GdScGe (001) (I4/mmm), 15.5 Å thick layer
functional: HSE06
remark: doubtful: it includes the strain energy of another functional's geometry
E_surf: 0.91 J m⁻²